Within r2SCAN+rVV10, t-phase HfO2 (P42/nmc) with 75 cation % Zr filled layer by layer into adjacent cation planes stacked along [100] of the polar phase (stress-free, Zr24Hf8O64 cell) is found to have an average volume per cation of 33.42 Å³.
A Zn atom (bonded to 4 O; 3.78 Å from the defect) at an O vacancy holding one H (charge +1; as H on metal; the missing O was bonded to 1 In and 2 Zn; nearest metals Zn at 1.8 Å, In at 2.2 Å, Zn at 2.3 Å, In at 2.8 Å and Ga at 3.1 Å) in amorphous InGaZnO4 (cooled at 270 K/ps) was studied in r2SCAN (remark: such values missed their lab check; a learned potential made the glass; includes a lasting rearrangement of the glass), where its ⁶⁷Zn NMR quadrupolar coupling parameter C_Q equals 32.0 MHz and its asymmetry η_Q of the quadrupole coupling tensor equals 0.23.
Within r2SCAN, a Zn atom (neighbours O at 1.94, 1.95, 1.98 and 1.99 Å; nearest metal Ga at 3.03 Å; 4.55 Å from the defect) at an O vacancy (charge +1; the missing O was bonded to 1 Ga and 2 Zn; nearest metals Ga at 1.8 Å, Zn at 2.0 Å, Zn at 2.7 Å, Zn at 2.8 Å and Zn at 2.8 Å) in amorphous Ga-Zn oxide (Ga:Zn = 1:5) (remark: a learned potential made the glass; this form is never the stable one in HSE06) is found to have a spin-up minus spin-down s-electron count in the atomic PAW sphere of 0.002 electrons, a l = 1 projected spin population in the atom's PAW augmentation sphere of 0.002 electrons and a n_d↑ − n_d↓ in the atom's PAW sphere of 0.002 electrons.
Within r2SCAN+rVV10, tetragonal (P42/nmc) ZrO2 with Al on 6.25% of the cation sites, Sc on 6.25% of the cation sites and compensating vacancies on 3.12% of the O sites (stress-free, one quasi-random Zr28Al2Sc2O62 cell) (remark: the tetragonal cell is distorted, and is tetragonal only on average) is found to have a mean Bader charge on Al atoms of 2.58 e, a mean Bader charge on Zr atoms of 2.69 e, a mean Bader charge on Sc atoms of 2.12 e and a mean Bader charge on O atoms of -1.37 e.